Simulation summary

formula  space group  case  theory  result
VF4  -  nanosheet  DFT-r2SCAN  VBM depth below vacuum 8.1 eV
LaY2ScO6  R3  -  AM05  hole effective mass m_h* harmonically averaged over directions 1.924 m_0; mixing enthalpy with respect to R3 Y3ScO6 and R3 La3ScO6 -10.78 meV atom⁻¹